Computed values

Crystal; System; Functional; Remark; Result
amorphous indium zinc oxide with an atomic In:Zn ratio of 2:1; "O atom (bonded to 1 In and 3 Zn; 3.34 Å from the defect) at an O vacancy with one H 3.8 Å away (charge -1; as H on metal; the missing O was bonded to 3 In and 1 Zn; the metals nearest to the vacant site are Zn at 1.8 Å, In at 1.8 Å, In at 2.2 Å, Zn at 2.9 Å and In at 3.2 Å)"; r²SCAN; "such values missed their lab check; a learned potential made the glass; it may ionize in a larger cell; metals trap two of the electrons, and in HSE06 such forms are almost never as stable as charge +1"; "¹⁷O quadrupole coupling constant (C_Q) 1.42 MHz; electric-field-gradient (EFG) asymmetry η 0.20"
amorphous indium gallium oxide with an atomic In:Ga ratio of 1:2; O atom (bonded to 3 In at 2.05 to 2.09 Å), sample 4, generated by quenching, no defect introduced; HSE06 on r²SCAN geometries; "such values missed their lab check; a learned potential made the glass"; ¹⁷O quadrupole coupling constant (C_Q) 4.50 MHz
amorphous In-Ga oxide (In:Ga = 1:5); O atom (bonded to 1 In and 2 Ga at 1.84 to 2.05 Å), defect-free, quenched sample 5; r²SCAN; "such values missed their lab check; a learned potential made the glass"; "¹⁷O quadrupole coupling constant (C_Q) 5.45 MHz; electric-field-gradient (EFG) asymmetry η 0.18"
amorphous gallium zinc oxide with an atomic Ga:Zn ratio of 1:2; "O atom (bonded to 1 Ga and 3 Zn; to 1 Ga and 2 Zn without the defect; 2.96 Å from the defect) at interstitial H (charge -1; as H on metal; nearest metals Zn at 1.6 Å, Zn at 1.7 Å, Zn at 2.9 Å, Zn at 3.1 Å and Ga at 3.2 Å)"; HSE06 on r²SCAN geometries; "such values missed their lab check; a learned potential made the glass; usually not the lowest form at this charge"; ¹⁷O quadrupole coupling constant (C_Q) -4.03 MHz
amorphous gallium zinc oxide with an atomic Ga:Zn ratio of 1:1; O atom (bonded to 1 Ga and 2 Zn at 1.83 to 1.91 Å), sample 3, generated by quenching, no defect introduced; HSE06 on r²SCAN geometries; "such values missed their lab check; a learned potential made the glass"; ¹⁷O quadrupole coupling constant (C_Q) 6.25 MHz
amorphous oxide with a metal composition of In:Ga:Zn = 1:1:2; "O atom (bonded to 2 Ga and 2 Zn; to 1 Ga and 2 Zn without the defect; 3.82 Å from the defect) at an O vacancy (charge +2; the missing O was bonded to 1 Ga and 2 Zn; nearest metals Zn at 2.4 Å, Zn at 2.5 Å, Ga at 3.0 Å, Zn at 3.1 Å and Ga at 3.3 Å)"; r²SCAN; "such values missed their lab check; a learned potential made the glass"; "¹⁷O quadrupole coupling constant (C_Q) 2.13 MHz; electric-field-gradient (EFG) asymmetry η 0.73"
amorphous In-Ga-Zn oxide (In:Ga:Zn = 1:3:6); "O atom (bonded to 1 Ga and 2 Zn; 2.73 Å from the defect) at interstitial H (charge -1; as H on metal; nearest metals Zn at 1.7 Å, Ga at 1.9 Å, Zn at 2.1 Å, Ga at 2.4 Å and Zn at 2.9 Å)"; LAK on r²SCAN geometries; "such values missed their lab check; a learned potential made the glass; usually not the lowest form at this charge"; ¹⁷O quadrupole coupling constant (C_Q) 4.33 MHz
amorphous oxide with a metal composition of In:Ga:Zn = 5:1:3; "O atom (bonded to 1 In, 1 Ga and 2 Zn; 2.71 Å from the defect) at an O vacancy holding two H (charge 0; as two H on metals; the missing O was bonded to 2 In, 1 Ga and 1 Zn; nearest metals Zn at 2.1 Å, Ga at 2.1 Å, In at 2.2 Å, In at 2.3 Å and In at 3.4 Å)"; r²SCAN; "such values missed their lab check; a learned potential made the glass"; "¹⁷O quadrupole coupling constant (C_Q) -2.53 MHz; electric-field-gradient (EFG) asymmetry η 0.51"
amorphous In-Ga-Zn oxide (In:Ga:Zn = 5:1:6); "O atom (bonded to 1 In, 1 Ga and 2 Zn; 3.76 Å from the defect) at interstitial H (charge -1; as a hydroxyl; nearest metals Zn at 2.3 Å, In at 2.5 Å, Ga at 2.8 Å, In at 3.0 Å and Zn at 3.2 Å)"; LAK on r²SCAN geometries; "such values missed their lab check; a learned potential made the glass; it may ionize in a larger cell; metals trap two of the electrons, and in HSE06 such forms are almost never as stable as charge +1; includes a lasting rearrangement of the glass; the sign means little, as η is near 1"; ¹⁷O quadrupole coupling constant (C_Q) -1.94 MHz
amorphous gallium zinc oxide with an atomic Ga:Zn ratio of 5:1; O atom (bonded to 4 Ga at 1.88 to 2.04 Å), sample 3, generated by quenching, no defect introduced; HSE06 on r²SCAN geometries; "such values missed their lab check; a learned potential made the glass; the sign means little, as η is near 1"; ¹⁷O quadrupole coupling constant (C_Q) 2.73 MHz
amorphous oxide with a metal composition of In:Ga:Zn = 2:3:1; "O atom (bonded to 2 Ga and 1 Zn; 3.11 Å from the defect) at interstitial H (charge +1; as a hydroxyl; nearest metals Ga at 2.4 Å, In at 2.5 Å, Ga at 2.5 Å, Ga at 2.8 Å and Ga at 3.0 Å)"; LAK on r²SCAN geometries; "such values missed their lab check; a learned potential made the glass; includes a lasting rearrangement of the glass"; ¹⁷O quadrupole coupling constant (C_Q) 3.59 MHz
amorphous In-Ga-Zn oxide (In:Ga:Zn = 3:1:2); "O atom (bonded to 2 In and 2 Zn; 3.57 Å from the defect) at an O vacancy with one H 2.8 Å away (charge -1; as H on metal; the missing O was bonded to 2 In, 1 Ga and 1 Zn; the metals nearest to the vacant site are In at 1.5 Å, In at 2.1 Å, Zn at 2.2 Å, Ga at 2.2 Å and Ga at 3.4 Å)"; LAK on r²SCAN geometries; "such values missed their lab check; a learned potential made the glass; metals trap two of the electrons, and in HSE06 such forms are almost never as stable as charge +1"; ¹⁷O quadrupole coupling constant (C_Q) -2.90 MHz
amorphous In-Ga-Zn oxide (In:Ga:Zn = 3:2:1); "O atom (bonded to 1 In, 1 Ga and 1 Zn; 3.24 Å from the defect) at an O vacancy holding one H (charge +1; as H on metal; the missing O was bonded to 1 In, 2 Ga and 1 Zn; nearest metals Ga at 1.8 Å, In at 2.0 Å, Ga at 2.6 Å, Zn at 3.1 Å and Ga at 3.2 Å)"; HSE06 on r²SCAN geometries; "such values missed their lab check; a learned potential made the glass; the sign means little, as η is near 1"; ¹⁷O quadrupole coupling constant (C_Q) 4.74 MHz
amorphous oxide with a metal composition of In:Ga:Zn = 1:3:2; "O atom (bonded to 3 Ga; 2.83 Å from the defect) at an O vacancy holding one H (charge +1; as H on metal; the missing O was bonded to 3 Ga; nearest metals Ga at 1.8 Å, Ga at 1.8 Å, Ga at 3.3 Å, Ga at 3.4 Å and Ga at 3.4 Å)"; LAK on r²SCAN geometries; "such values missed their lab check; a learned potential made the glass"; ¹⁷O quadrupole coupling constant (C_Q) 6.36 MHz
InGaZnO₄ quenched into the amorphous state at 3 K ps⁻¹; "O atom (bonded to 1 In, 1 Ga and 1 Zn; 3.52 Å from the defect) at interstitial H (charge +1; as a hydroxyl; nearest metals Ga at 2.4 Å, Zn at 2.5 Å, In at 2.9 Å, Zn at 3.0 Å and Ga at 3.3 Å)"; HSE06 on r²SCAN geometries; "such values missed their lab check; a learned potential made the glass"; ¹⁷O quadrupole coupling constant (C_Q) 5.26 MHz
amorphous oxide with a metal composition of In:Ga:Zn = 2:1:3; "O atom (bonded to 4 In; 3.83 Å from the defect) at an O vacancy holding two H (charge +2; as one H on metal and a hydroxyl; the missing O was bonded to 3 In and 1 Zn; nearest metals In at 2.0 Å, Zn at 2.3 Å, In at 2.4 Å, In at 2.8 Å and Zn at 2.8 Å)"; HSE06 on r²SCAN geometries; "such values missed their lab check; a learned potential made the glass"; ¹⁷O quadrupole coupling constant (C_Q) -2.69 MHz